Calculated properties

tetragonal Hf2Ge(112) deposited on orthorhombic LaGaO3(110) was studied in r2SCAN+rVV10 with HSE06 band edges (remark: this method failed a lab check: a barrier's change between two metals on one substrate), where its n-type Schottky barrier equals 1.19 eV and its p-type Schottky barrier equals 4.32 eV.
Pm-3m FeRh(100) on Fm-3m NaBr(100) was studied in r2SCAN+rVV10 with HSE06 band edges (remark: this method failed a lab check: a barrier's change between two metals on one substrate), where its n-type Schottky barrier equals 1.25 eV and its p-type Schottky barrier equals 4.08 eV.
hexagonal Re(10-11) deposited on hexagonal ZnO(11-20) was studied in r2SCAN+rVV10 with HSE06 band edges (remark: this method failed a lab check: a barrier's change between two metals on one substrate), where its n-type Schottky barrier equals 0.0283 eV and its p-type Schottky barrier equals 2.49 eV.
cubic V(100) deposited on trigonal CaMg2N2(0001) was studied in r2SCAN+rVV10 with HSE06 band edges (remark: this method failed a lab check: a barrier's change between two metals on one substrate), where its n-type Schottky barrier equals 0.812 eV and its p-type Schottky barrier equals 2.49 eV.
cubic Ir(111) deposited on trigonal GeO2(10-11) was studied in r2SCAN+rVV10 with HSE06 band edges (remark: this method failed a lab check: a barrier's change between two metals on one substrate), where its n-type Schottky barrier equals 1.15 eV and its p-type Schottky barrier equals 4.28 eV.
Within r2SCAN+rVV10 with HSE06 band edges, cubic Ag(110) deposited on monoclinic GdNbO4(010) (remark: this method failed a lab check: a barrier's change between two metals on one substrate; 4f levels left out) is found to have an n-type Schottky barrier of 0.747 eV and a p-type Schottky barrier of 4.44 eV.
Within r2SCAN+rVV10 with HSE06 band edges, cubic TiN(100) deposited on trigonal SrMg2N2(0001) (remark: this method failed a lab check: a barrier's change between two metals on one substrate) is found to have an n-type Schottky barrier of 0.952 eV and a p-type Schottky barrier of 1.99 eV.
Within r2SCAN with HSE06 band edges, a TaN/CdS(000-1) stack (remark: this method failed a lab check: a barrier's change between two contacts on one III–V crystal; this method failed a lab check: a barrier's change between two nitrides or other such compounds on Si or Ge) is found to have an n-type Schottky barrier of -0.107 eV and a p-type Schottky barrier of 2.27 eV.
TiSi2(021) [Cmcm] deposited on rhombohedral TlErS2(0001) was studied in r2SCAN+rVV10 with HSE06 band edges (remark: this method failed a lab check: a barrier's change between two metals on one substrate; 4f levels left out), where its n-type Schottky barrier equals 1.43 eV and its p-type Schottky barrier equals 0.378 eV.
hexagonal Nb2AlC(0001) deposited on cubic Cs2PbCl6(111) was studied in r2SCAN+rVV10 with HSE06 band edges (remark: this method failed a lab check: a barrier's change between two metals on one substrate), where its n-type Schottky barrier equals -0.467 eV and its p-type Schottky barrier equals 2.89 eV.
Within r2SCAN+rVV10 with HSE06 band edges, P6/mmm YSi2(11-20) on Fd-3m Ge(111) (remark: this method failed a lab check: a barrier's change between two metals on one substrate) is found to have an n-type Schottky barrier of 0.776 eV and a p-type Schottky barrier of -0.105 eV.
cubic Sr3SnO(100) deposited on orthorhombic GeSe(100), fit 2 was studied in r2SCAN+rVV10 with HSE06 band edges (remark: this method failed a lab check: a barrier's change between two metals on one substrate), where its n-type Schottky barrier equals 0.0412 eV and its p-type Schottky barrier equals 1.29 eV.
monolayer SnO on Cu(110) was studied in r2SCAN+rVV10 with HSE06 band edges (remark: this method failed a lab check: a barrier's change between two contacts, against spectra), where its n-type Schottky barrier equals 1.62 eV and its p-type Schottky barrier equals 2.36 eV.
TiSi on BAs(110) was studied in r2SCAN with HSE06 band edges (remark: this method failed a lab check: a barrier's change between two contacts on one III–V crystal; this method failed a lab check: a barrier's change between two nitrides or other such compounds on Si or Ge), where its n-type Schottky barrier equals 1.21 eV and its p-type Schottky barrier equals 0.551 eV.
Within r2SCAN+rVV10 with HSE06 band edges, monolayer Sb2Te3 on Ag(110) (remark: this method failed a lab check: a barrier's change between two contacts, against spectra) is found to have an n-type Schottky barrier of -0.310 eV and a p-type Schottky barrier of 1.04 eV.
Within r2SCAN+rVV10 with HSE06 band edges, a film of Au(111) on Sr-terminated orthorhombic perovskite-structured SrSnO3(010) is found to have an n-type Schottky barrier of 1.68 eV.
hexagonal Cr2AlC(0001) deposited on hexagonal CdS(0001)B, fit 2 was studied in r2SCAN+rVV10 with HSE06 band edges (remark: this method failed a lab check: a barrier's change between two metals on one substrate), where its n-type Schottky barrier equals 0.146 eV and its p-type Schottky barrier equals 2.05 eV.
Within r2SCAN+rVV10 with HSE06 band edges, a film of Sn(100) on Sr-terminated orthorhombic perovskite-structured SrHfO3(010) is found to have an n-type Schottky barrier of 2.07 eV.
TaN on AlGaAs2(110) was studied in r2SCAN with HSE06 band edges (remark: this method failed a lab check: a barrier's change between two contacts on one III–V crystal; this method failed a lab check: a barrier's change between two nitrides or other such compounds on Si or Ge), where its n-type Schottky barrier equals 0.513 eV and its p-type Schottky barrier equals 1.23 eV.
Within r2SCAN+rVV10 with HSE06 band edges, I4/mmm TiAl3(001) on R-3m CaCN2(01-12) (remark: this method failed a lab check: a barrier's change between two metals on one substrate) is found to have an n-type Schottky barrier of 1.69 eV and a p-type Schottky barrier of 3.16 eV.
Within r2SCAN+rVV10 with HSE06 band edges, cubic ScPd3(111) deposited on monoclinic Nb2O5(100) (remark: this method failed a lab check: a barrier's change between two metals on one substrate) is found to have an n-type Schottky barrier of 0.263 eV and a p-type Schottky barrier of 3.84 eV.
Within r2SCAN+rVV10 with HSE06 band edges, cubic Al(111) deposited on trigonal SrMg2Sb2(0001), fit 2 (remark: this method failed a lab check: a barrier's change between two metals on one substrate) is found to have an n-type Schottky barrier of 0.772 eV and a p-type Schottky barrier of 0.523 eV.
Within r2SCAN with HSE06 band edges, a NbGe2/Ge(110) stack is found to have an n-type Schottky barrier of 0.601 eV and a p-type Schottky barrier of 0.0515 eV.
cubic Ag(111) deposited on monoclinic BaTi2O5(001) was studied in r2SCAN+rVV10 with HSE06 band edges (remark: this method failed a lab check: a barrier's change between two metals on one substrate), where its n-type Schottky barrier equals 0.932 eV and its p-type Schottky barrier equals 2.64 eV.